PBEsol + non-self-consistent spin-orbit coupling on rescaled r2SCAN geometries run on tetragonal WSi2 (tungsten silicide) (I4/mmm, no. 139), substrate-free layer, 1.78 nm thick, parallel to the (101) plane, 18 atomic planes, Si termination top and bottom, bulk-truncated d12(Si–W) = 0.99 Å, 300 K, I ∥ [010] (remark: not checked against measurements) finished: Sharvin conductance per unit width = 8.86 G₀/nm, ballistic conductance per unit cross-sectional area = 0.386 ×10¹⁵ S/m², specific ballistic conductance (G/A) divided by its bulk value = 2.94, electrical conductivity normalized to the bulk value for the same constant relaxation time = 1.62
RPBE on rescaled r2SCAN geometries run on cubic RhAl (rhodium aluminide) (Pm-3m, no. 221), substrate-free layer, 1.89 nm thick, parallel to the (110) plane, d = 9 ML, current parallel to [001], T = 300 K (remark: not checked against measurements) finished: Sharvin conductance per unit width = 13.2 G₀/nm, ballistic conductance per unit cross-sectional area = 0.531 ×10¹⁵ S/m², specific ballistic conductance (G/A) divided by its bulk value = 1.11, electrical conductivity normalized to the bulk value for the same constant relaxation time = 0.893
RPBE on rescaled r2SCAN geometries run on cubic NiAl (nickel monoaluminide) (Pm-3m, no. 221), substrate-free layer, 1.07 nm thick, parallel to the (111) plane, 13-atomic-layer slab, Al termination on both surfaces, ordered O overlayer adsorbed on the upper one at a coverage of 7.1 atoms/nm², 300 K, current ∥ [1-21] (remark: not checked against measurements) finished: Sharvin conductance per unit width = 6.78 G₀/nm, ballistic conductance per unit cross-sectional area = 0.480 ×10¹⁵ S/m², specific ballistic conductance (G/A) divided by its bulk value = 0.473, electrical conductivity normalized to the bulk value for the same constant relaxation time = 0.389, ballistic conductance relative to the clean film along the same crystal direction = 0.685
PBEsol on rescaled r2SCAN geometries run on cubic Ir (iridium) (Fm-3m, no. 225), substrate-free layer, 1.09 nm thick, parallel to the (110) plane, d = 8 ML, current parallel to [001], T = 300 K (remark: not checked against measurements; a lower magnetic state may have been missed; functionals differ widely on its moments) finished: Sharvin conductance per unit width = 19.6 G₀/nm, ballistic conductance per unit cross-sectional area = 1.40 ×10¹⁵ S/m², specific ballistic conductance (G/A) divided by its bulk value = 0.682, electrical conductivity normalized to the bulk value for the same constant relaxation time = 0.375
RPBE on rescaled r2SCAN geometries run on cubic Al3Sc (scandium trialuminide) (Pm-3m, no. 221), substrate-free layer, 2.36 nm thick, parallel to the (111) plane, d = 10 ML, current parallel to [1-21], T = 300 K (remark: not checked against measurements) finished: width-normalized ballistic conductance at ΔEF = -0.2 eV = 12.8 G₀/nm, width-normalized ballistic conductance at ΔEF = -0.1 eV = 11.8 G₀/nm, width-normalized ballistic conductance at ΔEF = +0.1 eV = 10.7 G₀/nm, width-normalized ballistic conductance at ΔEF = +0.2 eV = 10.3 G₀/nm
PBEsol + non-self-consistent spin-orbit coupling on rescaled r2SCAN geometries run on MoP (P-6m2), free-standing 1.75 nm thick (0001) film, 11 atomic layers, both faces P-terminated, 300 K, current along [11-20] (remark: not checked against measurements) finished: width-normalized ballistic conductance at ΔEF = -0.2 eV = 8.69 G₀/nm, width-normalized ballistic conductance at ΔEF = -0.1 eV = 9.51 G₀/nm, width-normalized ballistic conductance at ΔEF = +0.1 eV = 14.1 G₀/nm, width-normalized ballistic conductance at ΔEF = +0.2 eV = 12.9 G₀/nm
PBEsol on rescaled r2SCAN geometries run on cubic CoSi2 (cobalt disilicide) (Fm-3m, no. 225), substrate-free layer, 1.12 nm thick, parallel to the (111) plane, atomic layers: 11, termination: Si on both faces, as-cut spacing to next Si layer: 1.53 Å, temperature: 300 K, transport direction: [10-1] (remark: not checked against measurements) finished: width-normalized ballistic conductance at ΔEF = -0.2 eV = 11.6 G₀/nm, width-normalized ballistic conductance at ΔEF = -0.1 eV = 10.6 G₀/nm, width-normalized ballistic conductance at ΔEF = +0.1 eV = 10.6 G₀/nm, width-normalized ballistic conductance at ΔEF = +0.2 eV = 10.3 G₀/nm
r2SCAN run on tetragonal CuAl2 (copper dialuminide) (I4/mcm, no. 140), substrate-free layer, 1.84 nm thick, parallel to the (110) plane, ordered oxygen adsorption at 4.9 atoms/nm² on the upper face of a slab of 17 atomic planes, each side ending in Al initially 1.35 Å from the Al plane beneath, conduction along [1-1-1] at 300 K (remark: not checked against measurements) finished: width-normalized ballistic conductance at ΔEF = -0.2 eV = 13.7 G₀/nm, width-normalized ballistic conductance at ΔEF = -0.1 eV = 13.4 G₀/nm, width-normalized ballistic conductance at ΔEF = +0.1 eV = 13.6 G₀/nm, width-normalized ballistic conductance at ΔEF = +0.2 eV = 13.8 G₀/nm